First-principles data

DFT-r2SCAN run on NbGd3O7 (space group P-1, triclinic) finished: linear pressure coefficient of E_g = -13.0 meV/GPa, calculated band gap volume deformation potential = 2.04 eV, calculated direct band gap deformation potential ∂E_g,dir/∂ln V = 1.87 eV, volume scaling exponent of the magnetic moment = 0.03, hydrostatic bulk modulus = 158 GPa
r²SCAN+rVV10 run on Ag4Te3 (space group Fd-3m, cubic) finished: imaginary part of the dielectric constant due to interband transitions at 3 eV = 4.9, imaginary part of the dielectric constant due to interband transitions at 5 eV = 8.3